Simulation summary

Compound & Symmetry & Case & Functional & Remark & Highest zone-center phonon [cm⁻¹] \\
\hline
Mg$_2$ScNbO$_6$ & No. 12 & - & MACE-MPA-0 (machine-learned potential) & without LO-TO splitting & 765 \\
CaPdAl$_6$ & No. 123 & (001) biaxial strain, ε$_∥$ = -2.4%, ε$_⊥$ = 0 & DFT (PBEsol) & without LO-TO splitting & 432 \\
LiIrS$_2$ & No. 166 & - & hybrid DFT (HSE06) & without LO-TO splitting & 346 \\
Nb$_2$VMo & No. 225 & - & MACE-MPA-0 (machine-learned potential) & without LO-TO splitting & 223 \\
CsYSeTe & No. 160 & - & PET-MAD-S 1.6 (machine-learned potential) & without LO-TO splitting & 194 \\
TiSiC$_2$ & No. 160 & 3 GPa & DFT (PBEsol) & without LO-TO splitting & 768 \\
PbVO$_2$H & No. 123 & - & BLYP & not the ground state; without LO-TO splitting & 937 \\
MgZn$_2$S$_2$Se & No. 119 & shear strain of +1.5% between the [110] and [001] directions & DFT (PBEsol) & without LO-TO splitting & 363 \\
PdPt$_2$Sb$_2$ & No. 166 & uniaxial strain ∥ [1$\bar{1}$00]: -2% & DFT (r2SCAN) & without LO-TO splitting & 178 \\
HgCdSTe & No. 156 & - & DFT (PBEsol) & without LO-TO splitting & 241 \\
Mg2CdZnO4 & I-42m & +0.8% biaxial strain in the (001) plane & DFT (PBEsol) & without LO-TO splitting & 515 \\
Ti3Ta3Al2C4 & P-3m1 & - & PET-MAD-S 1.6 (machine-learned potential) & without LO-TO splitting & 662 \\
Ba$_2$IrO$_4$ & No. 139 & (110) in-plane biaxial strain of -1% & DFT (r2SCAN) & without LO-TO splitting & 561 \\
IrCu$_8$ & No. 139 & uniaxial strain ∥ [110]: +1.5% & DFT (r2SCAN) & without LO-TO splitting & 239 \\
CsClF$_6$ & No. 148 & (0001) biaxial strain, ε$_∥$ = +1.6%, ε$_⊥$ = 0 & DFT (PBEsol) & without LO-TO splitting & 589 \\
Ba$_2$Zn$_2$SiPb & No. 187 & shear strain of +1.5% between the [1$\bar{1}$00] and [11$\bar{2}$0] directions & DFT (PBEsol) & without LO-TO splitting & 225 \\